Computed values

A sheet of Mo3WS8 was studied in DFT (LDA) (remark: doubtful: the cell and its end members may not have kept one structure), where its mixing energy relative to isostructural MoS2 and WS2 sheets equals -1.432 meV/atom.